{"compound": "hydroxylated monoclinic HfO2(001), with 7.6 bridging OH per nm²", "system": "surface Hf atom (bonded to 7 O, and to N of the adsorbate; 1.3 Å below the adsorbate-free surface's top heavy atom) beside intact adsorbed N2H4, coverage 0.95 per nm²", "method": "PBEsol ΔSCF on r2SCAN+rVV10 geometries", "remark": "its lab check passed, but had no case like this; less sure for a transition metal in a compound", "Hf 4f7/2 BE shift from the substrate signal [eV]": 0.22}